LDA on r2SCAN+rVV10 geometries gives a free-standing (001) film of 6 cation layers cut from polar orthorhombic (Pca21) HfO2 (polar axis c, with 2 HF taken up on each face per 26 Å² cell, faces named by its polarization as cut) (remark: not checked against measurements; the film left that phase as it relaxed, and what it became depends on the search; sensitive to the arrangement of H) a vacuum level at the polarization's positive face minus that at its negative face of 0.00 eV.